Simulation summary

At the r2SCAN level, KLiH2S2 [P-4m2] (remark: doubtful) shows a hole effective mass (harmonic mean over directions) of 1.242 mₑ. According to WC, Li$_2$TaNbO$_6$ [C2] (uniaxially strained by +1.5% along [010]) has a hole effective mass (harmonic mean over directions) of 1.447 mₑ, a strain-induced change in total energy of 1.370 meV per atom and a uniaxial stress (tension positive) of 2.502 GPa. According to PW91, Mg$_2$CdZnO$_4$ [P4/mmm] (remark: doubtful: the gap is so narrow that the bands may be inverted) has a hole effective mass (harmonic mean over directions) of 0.668 mₑ. At the PBEsol+D3(BJ) level, Ga6PAs5 [P3m1] (on the lattice of Al6PAs5) shows a hole effective mass (harmonic mean over directions) of 0.081 mₑ. At the PBEsol level, YSc3InN5 [Cm] (-1.5% biaxial strain in the (010) plane, other dimensions held) shows a hole effective mass (harmonic mean over directions) of 0.583 mₑ, a strain-induced change in total energy of 8.782 meV per atom and a mean in-plane stress σ$_∥$ (positive = tensile) of -7.713 GPa. According to TPSS, ScPb$_2$NbO$_6$ [Pmm2] (uniaxially strained by -0.8% along [010]) (remark: doubtful) has a hole effective mass (harmonic mean over directions) of 0.548 mₑ. According to rev-vdW-DF2, WMoS$_4$ [Pm] (under biaxial strain of +0.75% in the (001) plane) has a hole effective mass (harmonic mean over directions) of 0.687 mₑ, a strain-induced change in total energy of 1.760 meV per atom and a mean in-plane stress σ$_∥$ (positive = tensile) of 2.069 GPa. As measured, Se (P3121) has a hole mass of 1.4 m_e (trigonal, density-of-states). At the PBE level, Se (elemental selenium) [P3$_1$21] shows a hole effective mass (harmonic mean over directions) of 0.231 mₑ. At the PBE level, TiGeO$_4$ [Pmmm] shows a hole effective mass (harmonic mean over directions) of 1.795 mₑ. At the rSCAN level, Ba$_2$SnTiO$_6$ [Amm2] (remark: doubtful) shows a hole effective mass (harmonic mean over directions) of 1.110 mₑ. According to PBE, LuScTa2O8 [P2] has a hole effective mass (harmonic mean over directions) of 2.319 mₑ. At the r2SCAN level, MgCd$_5$S$_3$Se$_3$ [P3m1] shows a hole effective mass (harmonic mean over directions) of 0.377 mₑ. According to RPBE+D4, luzonite Ga$_3$AlAs$_4$ [P$\bar{4}$3m] (+2.4% (001) biaxial strain, out-of-plane dimension fixed) has a hole effective mass (harmonic mean over directions) of 0.109 mₑ, a strain-induced change in total energy of 12.38 meV per atom and a mean in-plane stress σ$_∥$ (positive = tensile) of 3.519 GPa. According to r²SCAN+D3(BJ), In$_2$Ge$_2$O$_7$ (indium digermanate) [Fd$\bar{3}$m] has a hole effective mass (harmonic mean over directions) of 1.869 mₑ. At the revPBE level, y-YDS (+2% strain along [100], no Poisson relaxation) shows a hole effective mass (harmonic mean over directions) of 4.779 mₑ. At the PBEsol level, SnGe3O8 [Immm] (-1.2% uniaxial strain along [010]) shows a hole effective mass (harmonic mean over directions) of 1.311 mₑ, a strain-induced change in total energy of 1.912 meV per atom and a uniaxial stress (tension positive) of -4.599 GPa. According to r²SCAN+rVV10, NaCuCl$_2$ [R$\bar{3}$m] (remark: doubtful) has a hole effective mass (harmonic mean over directions) of 3.586 mₑ. According to LAK, SnGe$_5$N$_8$ [Pm] (remark: doubtful) has a hole effective mass (harmonic mean over directions) of 5.152 mₑ. At the PBE level, a 2D form of Sn$_3$Se$_4$S$_2$ shows a hole effective mass (harmonic mean over directions) of 0.440 mₑ. At the PBEsol level, PbTiO$_2$Te [P4mm] shows a hole effective mass (harmonic mean over directions) of 0.480 mₑ, a G$_{Hill}$ of 35.67 GPa, a polycrystalline Young's modulus (Hill) of 95.17 GPa, a C$_{11}$ of 188.8 GPa and a C$_{12}$ of 70.33 GPa. According to PBEsol, SrPbZr$_2$O$_6$ [Pmm2] (under biaxial strain of +0.8% in the (010) plane) (remark: doubtful) has a hole effective mass (harmonic mean over directions) of 1.883 mₑ. According to PBE, Sc2LaAlO6 [R3] (at 9 GPa) has a hole effective mass (harmonic mean over directions) of 1.934 mₑ. According to PBEsol, KLi$_6$BiO$_6$ [R$\bar{3}$m] (uniaxially strained by +0.5% along [1$\bar{1}$00]) has a hole effective mass (harmonic mean over directions) of 1.693 mₑ. At the PBE+rVV10L level, Zr$_3$HfO$_8$ [P4/mmm] (at p = 1.5 GPa) (remark: doubtful) shows a hole effective mass (harmonic mean over directions) of 0.714 mₑ. At the r2SCAN level, Mg$_2$CdZn$_2$O$_5$ [R3m] (uniaxially strained by -3% along [0001]) shows a hole effective mass (harmonic mean over directions) of 0.895 mₑ, a strain-induced change in total energy of 6.635 meV per atom and a uniaxial stress (tension positive) of -5.308 GPa. At the PBE level, ZrTiO4 [I-4m2] (+1.5% uniaxial strain along [001]) shows a hole effective mass (harmonic mean over directions) of 3.175 mₑ, a strain-induced change in total energy of 0.970 meV per atom and a uniaxial stress (tension positive) of 1.740 GPa. According to r2SCAN, Li$_2$AsPS$_6$ [Cm] (under biaxial strain of +2% in the (100) plane) (remark: doubtful) has a hole effective mass (harmonic mean over directions) of 1.142 mₑ. According to PBEsol, MgZnGe$_2$O$_6$ [R3] (remark: doubtful) has a hole effective mass (harmonic mean over directions) of 2.422 mₑ. According to PBE, MgZn$_7$O$_8$ [Pm] (under biaxial strain of +1.6% in the (010) plane) has a hole effective mass (harmonic mean over directions) of 0.509 mₑ, a strain-induced change in total energy of 3.416 meV per atom and a mean in-plane stress σ$_∥$ (positive = tensile) of 2.951 GPa. At the PBE level, Mg$_3$CdHg$_2$Te$_6$ [Pm] shows a hole effective mass (harmonic mean over directions) of 0.129 mₑ. According to PBE, B2Nb2SO7 [Cm] (-3% biaxial strain in the (010) plane) has a hole effective mass (harmonic mean over directions) of 1.311 mₑ, a strain-induced change in total energy of 26.47 meV per atom and a mean in-plane stress σ$_∥$ (positive = tensile) of -14.27 GPa. At the PBE level, ScGaAlN3 [I4mm] (-3% biaxial strain in the (001) plane, other dimensions held) shows a hole effective mass (harmonic mean over directions) of 0.264 mₑ.